Computed values

Q: What does DFT-HSE06 give for the La-Al pair (La<sub>Hf</sub>–Al<sub>Hf</sub>) in m-hafnium dioxide (charge -1, spin 1/2, about C1 symmetry, nucleus: La with 8 O at 2.23 to 3.26 Å, part of the defect, 2.47 Å from the atom with the most spin) (remark: this charge is never the stable one)?
A: The site spin magnetisation (Voronoi-cell integration) is 0.013 electrons, the N<sub>s</sub>↑ − N<sub>s</sub>↓ in the atom's PAW sphere is 0.002 electrons, the p-projected spin magnetization within the atom's PAW sphere is 0.008 electrons, the d contribution to the site's PAW-sphere spin magnetisation is 0.002 electrons and the f-orbital spin population in the atom's PAW sphere is 0.002 electrons.

Q: What does r2SCAN on HSE06 geometries give for the Ga-Cl pair (Ga<sub>Si</sub>–Cl<sub>C</sub>) in 4H-carborundum (4H polytype, charge -1, spin 1/2, on the hexagonal site of C and the hexagonal site of Si, about C1 symmetry, nucleus: Si with 3 C at 1.83 to 1.84 Å, 1 Cl at 2.45 Å and 3 Si at 2.63 to 2.64 Å, with the most spin)?
A: The site spin magnetisation (Voronoi-cell integration) is 0.304 electrons.